Computed values

## La4SbP2Te (space group P2/m), on the lattice of La4SbP2Se
HSE06 results
near-Fermi-level density of states (DOS, window half-width ≈ 0.2 eV): 0.263 states/eV per atom
G_VRH: 43.59 GPa
Hill-averaged Young's modulus: 110.6 GPa
ν (Hill average): 0.269
aggregate compressional wave velocity VP: 4.751 km/s
shear sound speed (polycrystalline): 2.670 km/s

## Ca5Au4Al (space group P4/mmm, tetragonal)
PBEsol results
near-Fermi-level density of states (DOS, window half-width ≈ 0.2 eV): 0.660 states/eV per atom

## La2CrCo3P4 (space group P-4m2, tetragonal)
PBEsol results
remark: doubtful
near-Fermi-level density of states (DOS, window half-width ≈ 0.2 eV): 0.460 states/eV per atom

## CaCu5As4 (space group P-3m1, trigonal)
BLYP results
near-Fermi-level density of states (DOS, window half-width ≈ 0.2 eV): 0.465 states/eV per atom

## Ta4Pd (space group I4/m, tetragonal), at 2.5 GPa
PBEsol results
near-Fermi-level density of states (DOS, window half-width ≈ 0.2 eV): 0.880 states/eV per atom

## In2Cu2Sn3 (space group I4/mmm)
HSE06 results
near-Fermi-level density of states (DOS, window half-width ≈ 0.2 eV): 0.388 states/eV per atom

## Ti3Mo4 (space group I4/mmm, tetragonal), +0.8% biaxial strain in the (001) plane
r²SCAN+SOC results
near-Fermi-level density of states (DOS, window half-width ≈ 0.2 eV): 1.015 states/eV per atom

## Zr2CoSi2 (space group Immm, orthorhombic)
LDA results
near-Fermi-level density of states (DOS, window half-width ≈ 0.2 eV): 0.620 states/eV per atom

## MgCu4P2 (space group R-3m, rhombohedral), +2% uniaxial strain along [11-20]
PBEsol results
near-Fermi-level density of states (DOS, window half-width ≈ 0.2 eV): 0.148 states/eV per atom
energy relative to the unstrained structure: 1.351 meV per atom
axial stress under uniaxial loading (tensile positive): 1.774 GPa

## Ba2NbMoO6 (space group Fm-3m, cubic), at 20 GPa
MS-PBEl results
remark: not the ground state
near-Fermi-level density of states (DOS, window half-width ≈ 0.2 eV): 0.350 states/eV per atom
spin polarisation in the vicinity of the Fermi level: 22.85 %
largest single-site spin moment (m_max): 0.374 μ_B

## Co3Ni2Cu2 (space group C2/m)
HSE06 results
near-Fermi-level density of states (DOS, window half-width ≈ 0.2 eV): 0.254 states/eV per atom
spin polarisation in the vicinity of the Fermi level: -24.43 %
largest single-site spin moment (m_max): 2.060 μ_B

## Y5Cu4Ga (space group P4/mmm, tetragonal), +2.4% uniaxial strain along [001]
vdW-DF3-opt1 results
near-Fermi-level density of states (DOS, window half-width ≈ 0.2 eV): 0.663 states/eV per atom